Computed values

Crystal & Space group & Case & Functional & Remark & Result \\
\hline
non-crystalline InGaZnO4 formed by cooling at 3 kelvin per picosecond & - & Zn atom (bonded to 4 O; 3.35 Å from the defect) at an O vacancy (charge 0; the missing O was bonded to 2 In and 1 Zn; nearest metals In at 1.8 Å, In at 1.9 Å, Zn at 2.0 Å, Ga at 3.0 Å and Zn at 3.4 Å) & DFT-r2SCAN & not checked against measurements; a learned potential made the glass; with the core hole its sign may differ & initial-state Zn 1s binding-energy shift (relative to its element's mean in the defect-free film) 0.30 eV; initial-state Zn 1s binding-energy shift (relative to the same atom without the defect) -0.05 eV \\
ruthenium aluminide & Pm-3m & free-standing (100) slab, 1.04 nm thick,, ordered array of 5.6 fluorine adatoms per nm² on the upper face of 7 atomic layers ending in aluminum on both sides & DFT-r2SCAN & this method missed its lab check on elements' work functions & work function (mean of the top and bottom faces) 4.71 eV \\
Ti–O bond-breaking reaction between OH⁻ and Ti(OH)3-OSi(OH)3 (titanium silicate in the cluster approximation) under aqueous conditions & - & hydrolysis reaction, 3 additional explicit waters, etchant concentration 1 mol/L & PBE0-D3(BJ)/SMD//B3LYP-D4 & this method missed its lab check; includes the metal's uptake of water; the metal may hold too few waters; forms with a further bridge, which can be much lower, were left out & Gibbs energy of the reactant complex relative to the separated reactants (25 °C) -57.2 kJ/mol; Gibbs energy of the product complex relative to the separated reactants (25 °C) -35.3 kJ/mol \\
Ir & Fm-3m & Br trapped at a vacancy, Br next to 12 Ir & DFT-r2SCAN & rough, from a coarse k-mesh & relaxation volume 5.6 Å³ \\
decomposition of adsorbed SiF3N(CH3)2 to adsorbed SiF2N(CH3)2 and adsorbed F on the silicon-terminated (10-11) face of hexagonal MoSi2 & - & - & RPBE//rev-vdW-DF2 & not checked against measurements & reaction energy (each species adsorbed separately) -0.16 eV \\
ligand-exchange pathway from WO2Cl2 + AlH3 to WH(O)2Cl + AlH2Cl in the gas phase & - & - & ωB97X-D3(BJ) & - & W-Cl distance (reacting bond in the first reactant) 2.25 Å; W-Cl Mayer bond order (reacting bond in the first reactant) 1.09; Hirshfeld charge on the W in the first reactant 0.78 e; Al-H distance (reacting bond in the second reactant) 1.59 Å; Al-H Mayer bond order (reacting bond in the second reactant) 0.95; Hirshfeld charge on the Al in the second reactant 0.49 e \\
a-In2O3 & - & O atom (bonded to 3 In; 2.25 Å from the defect) at interstitial H (charge -1; as a hydroxyl; nearest metals In at 2.7 Å, In at 2.8 Å, In at 2.9 Å, In at 3.0 Å and In at 3.1 Å) & DFT-r2SCAN & such values missed their lab check; a learned potential made the glass; it may ionize in a larger cell; metals trap two of the electrons, and in HSE06 such forms are almost never as stable as charge +1 & quadrupole coupling C_Q of ¹⁷O -4.76 MHz; field-gradient asymmetry η 0.70 \\
amorphous In-Ga-Zn oxide (In:Ga:Zn = 1:4:1) & - & O atom (neighbours Ga at 1.83 Å (which has 5 O), Ga at 1.86 Å (4 O), Zn at 2.06 Å (5 O)), defect-free, quenched sample 1 & DFT-r2SCAN & not checked against measurements; a learned potential made the glass & initial-state O 1s binding-energy shift (relative to its element's mean in the defect-free film) -0.30 eV \\
Ir(CO) adsorbed on Si-terminated IrSi(011) (axes b < a < c) & - & - & rev-vdW-DF2 & - & shortest bond from adsorbate Ir to surface Si 2.29 Å; shortest bond from adsorbate Ir to surface Ir 2.68 Å; Ir-C bond length within the adsorbate 1.86 Å; C-O bond length within the adsorbate 1.16 Å \\
copper dialuminide & I4/mcm & interstitial carbon diffusion & PBEsol on rescaled r²SCAN geometries & not checked against measurements & migration barrier for diffusion in three dimensions (without zero-point energy) 1.88 eV; migration barrier for diffusion in three dimensions (with zero-point energy from r2SCAN) 1.85 eV \\
CCl2I⁺ + H + 2e⁻ channel in electron ionization of gaseous CHCl2I & - & - & PBE0-D3(BJ)//ωB97X-D3(BJ) & - & thermochemical threshold energy at 0 K 11.55 eV \\
Lu3Ge4 & Cmcm & r²SCAN geometry, a < b < c setting & r²SCAN+SOC & - & product ρλ of resistivity and mean free path (constant mean free path, along a) 22.3 ×10⁻¹⁶ Ω m²; product ρλ of resistivity and mean free path (constant mean free path, along b) 35.1 ×10⁻¹⁶ Ω m²; product ρλ of resistivity and mean free path (constant mean free path, along c) 26.3 ×10⁻¹⁶ Ω m²; product ρλ of resistivity and mean free path (constant mean free path, from the conductivity's mean over directions) 27.0 ×10⁻¹⁶ Ω m² \\
GeBr2I + I⁺ + 2e⁻ channel in the electron ionization of gas-phase GeBr2I2 & - & - & r²SCAN-D4//ωB97X-D3(BJ) & not checked against measurements & thermochemical threshold energy at 0 K 12.64 eV \\
SnO2 (P42/mnm) with Sb on 2.08% of the Sn sites (5.7×10²⁰ cm⁻³) & - & periodic array of neutral dopants, at the undoped r2SCAN lattice, no spin-orbit coupling & DFT-r2SCAN & not checked against measurements & band velocity relative to the undoped band's (corrected for the array's band folding, at the Fermi surface) 1; spectral weight kept by the unfolded band (at the Fermi surface) 96 %; share of the band on Sb (at the Fermi surface) 4.1 %; share of the band on the replaced atom before doping (at the Fermi surface) 1.1 % \\
isolated neutral Ge–Nb atom pair & - & head-on approach along the lowest potential curve found, at the stated c.m. energy & scalar-relativistic r²SCAN & not checked against measurements & distance of closest approach (at 1 eV) 1.833 Å; distance of closest approach (at 3 eV) 1.750 Å; distance of closest approach (at 10 eV) 1.585 Å; distance of closest approach (at 30 eV) 1.363 Å; distance of closest approach (at 100 eV) 1.093 Å; distance of closest approach (at 300 eV) 0.844 Å \\
the aqueous conversion of [TiF(H2O)5]³⁺ (octahedral, singlet) to [TiF(H2O)6]³⁺ (pentagonal bipyramidal, singlet) & - & balanced by liquid water & ωB97M-V/SMD//B3LYP-D4 with no outer waters & not checked against measurements & standard Gibbs energy change at 25 °C 8.9 kJ/mol \\